Formula & Space group & System & Method & Volume [Å^3/atom] \\
\hline
ScZrCo₂In & Cmmm & at 2.5 gigapascals & PET-OMat-S (machine-learned potential) & 17 \\
ZrSn₂GeO₈ & Cmm2 & - & PBE & 12 \\